Simulation summary

We ran DFT-r2SCAN on ditungsten nitride (P63/mmc) and found that its elastic compliance sum S11 + S12 at 0 K is 1.33 1/TPa, its elastic compliance constant s13 at T = 0 K is -0.39 1/TPa and its elastic compliance constant s33 at T = 0 K is 1.62 1/TPa. We ran DFT-r2SCAN on Hf3Si2 (P4/mbm) and found that its elastic compliance sum S11 + S12 at 0 K is 3.56 1/TPa, its elastic compliance constant s13 at T = 0 K is -1.65 1/TPa and its elastic compliance constant s33 at T = 0 K is 6.30 1/TPa. We ran DFT-r2SCAN on MgB9N (R-3m) and found that its elastic compliance sum S11 + S12 at 0 K is 1.95 1/TPa, its elastic compliance constant s13 at T = 0 K is -0.50 1/TPa and its elastic compliance constant s33 at T = 0 K is 2.91 1/TPa. When alpha-hafnium is calculated with DFT-r2SCAN, the elastic compliance sum S11 + S12 at 0 K is 4.51 1/TPa, the elastic compliance constant s13 at T = 0 K is -1.43 1/TPa and the elastic compliance constant s33 at T = 0 K is 5.83 1/TPa. When hexagonal Pd2Ge (P-62m) is calculated with DFT-r2SCAN, the elastic compliance sum S11 + S12 at 0 K is 10.1 1/TPa, the elastic compliance constant s13 at T = 0 K is -9.10 1/TPa and the elastic compliance constant s33 at T = 0 K is 22.3 1/TPa. When LaAuSb (P63/mmc) is calculated with r²SCAN+rVV10, the elastic compliance sum S11 + S12 at 0 K is 6.45 1/TPa, the elastic compliance constant s13 at T = 0 K is -3.15 1/TPa and the elastic compliance constant s33 at T = 0 K is 13.7 1/TPa. We ran DFT-r2SCAN on h-yttrium indium oxide and found that its elastic compliance sum S11 + S12 at 0 K is 4.02 1/TPa, its elastic compliance constant s13 at T = 0 K is -1.70 1/TPa and its elastic compliance constant s33 at T = 0 K is 5.23 1/TPa. When AlB2-type yttrium diboride (P6/mmm) is calculated with DFT-r2SCAN, the elastic compliance sum S11 + S12 at 0 K is 2.65 1/TPa, the elastic compliance constant s13 at T = 0 K is -0.57 1/TPa and the elastic compliance constant s33 at T = 0 K is 3.12 1/TPa. We ran DFT-r2SCAN on CuAu-ordered GaAlN2 (P-4m2) and found that its elastic compliance sum S11 + S12 at 0 K is 3.53 1/TPa, its elastic compliance constant s13 at T = 0 K is -1.88 1/TPa and its elastic compliance constant s33 at T = 0 K is 5.48 1/TPa. We ran r²SCAN+rVV10 on Bi6WO12 (R-3) and found that its elastic compliance sum S11 + S12 at 0 K is 6.27 1/TPa, its elastic compliance constant s13 at T = 0 K is -1.37 1/TPa and its elastic compliance constant s33 at T = 0 K is 5.48 1/TPa. We ran DFT-r2SCAN on MoRu3 (P-6m2) and found that its elastic compliance sum S11 + S12 at 0 K is 1.64 1/TPa, its elastic compliance constant s13 at T = 0 K is -0.53 1/TPa and its elastic compliance constant s33 at T = 0 K is 2.07 1/TPa. We ran DFT-r2SCAN on alpha-alumina (R-3c) and found that its elastic compliance sum S11 + S12 at 0 K is 1.69 1/TPa, its elastic compliance constant s13 at T = 0 K is -0.39 1/TPa and its elastic compliance constant s33 at T = 0 K is 2.21 1/TPa. When yttrium scandate (Ibca) is calculated with DFT-r2SCAN, the elastic compliance constant s11 at T = 0 K is 6.17 1/TPa, the elastic compliance constant s22 at T = 0 K is 5.87 1/TPa, the elastic compliance constant s33 at T = 0 K is 5.61 1/TPa, the elastic compliance constant s12 at T = 0 K is -2.04 1/TPa, the elastic compliance constant s13 at T = 0 K is -1.83 1/TPa and the elastic compliance constant s23 at T = 0 K is -1.78 1/TPa. We ran DFT-r2SCAN on CaLaGaO4 (Pnma) and found that its elastic compliance constant s11 at T = 0 K is 10.3 1/TPa, its elastic compliance constant s22 at T = 0 K is 9.27 1/TPa, its elastic compliance constant s33 at T = 0 K is 7.87 1/TPa, its elastic compliance constant s12 at T = 0 K is -4.05 1/TPa, its elastic compliance constant s13 at T = 0 K is -2.48 1/TPa and its elastic compliance constant s23 at T = 0 K is -2.73 1/TPa. We ran r²SCAN+rVV10 on silver gallium telluride (I-42d) and found that its elastic compliance sum S11 + S12 at 0 K is 21.0 1/TPa, its elastic compliance constant s13 at T = 0 K is -14.6 1/TPa and its elastic compliance constant s33 at T = 0 K is 36.9 1/TPa. When nickel orthotellurate (R3) is calculated with r²SCAN+U, the elastic compliance sum S11 + S12 at 0 K is 2.90 1/TPa, the elastic compliance constant s13 at T = 0 K is -1.21 1/TPa and the elastic compliance constant s33 at T = 0 K is 4.73 1/TPa. We ran r²SCAN+rVV10 on Pt2Te3 (R-3m) and found that its elastic compliance sum S11 + S12 at 0 K is 5.56 1/TPa, its elastic compliance constant s13 at T = 0 K is -3.63 1/TPa and its elastic compliance constant s33 at T = 0 K is 23.5 1/TPa. We ran DFT-r2SCAN on polar orthorhombic zirconia and found that its elastic compliance constant s11 at T = 0 K is 3.50 1/TPa, its elastic compliance constant s22 at T = 0 K is 3.20 1/TPa, its elastic compliance constant s33 at T = 0 K is 3.04 1/TPa, its elastic compliance constant s12 at T = 0 K is -0.98 1/TPa, its elastic compliance constant s13 at T = 0 K is -0.57 1/TPa and its elastic compliance constant s23 at T = 0 K is -0.80 1/TPa. When ZrTiAs (I4/mmm) is calculated with DFT-r2SCAN, the elastic compliance sum S11 + S12 at 0 K is 3.66 1/TPa, the elastic compliance constant s13 at T = 0 K is -1.22 1/TPa and the elastic compliance constant s33 at T = 0 K is 4.61 1/TPa. When stannite Cu2CdSiTe4 (I-42m) is calculated with r²SCAN+rVV10, the elastic compliance sum S11 + S12 at 0 K is 15.5 1/TPa, the elastic compliance constant s13 at T = 0 K is -9.79 1/TPa and the elastic compliance constant s33 at T = 0 K is 26.1 1/TPa. We ran DFT-r2SCAN on quartz (silica) (P3221) and found that its elastic compliance sum S11 + S12 at 0 K is 10.8 1/TPa, its elastic compliance constant s13 at T = 0 K is -1.27 1/TPa and its elastic compliance constant s33 at T = 0 K is 9.83 1/TPa. We ran DFT-r2SCAN on BaSrTa2O7 (Immm) and found that its elastic compliance constant s11 at T = 0 K is 3.48 1/TPa, its elastic compliance constant s22 at T = 0 K is 3.21 1/TPa, its elastic compliance constant s33 at T = 0 K is 7.87 1/TPa, its elastic compliance constant s12 at T = 0 K is -0.49 1/TPa, its elastic compliance constant s13 at T = 0 K is -1.55 1/TPa and its elastic compliance constant s23 at T = 0 K is -1.02 1/TPa. We ran DFT-r2SCAN on ilmenite-type magnesium metagermanate and found that its elastic compliance sum S11 + S12 at 0 K is 2.13 1/TPa, its elastic compliance constant s13 at T = 0 K is -0.57 1/TPa and its elastic compliance constant s33 at T = 0 K is 3.58 1/TPa. When TiTaO4 (I41md) is calculated with r²SCAN+U, the elastic compliance sum S11 + S12 at 0 K is 2.64 1/TPa, the elastic compliance constant s13 at T = 0 K is -1.15 1/TPa and the elastic compliance constant s33 at T = 0 K is 3.84 1/TPa.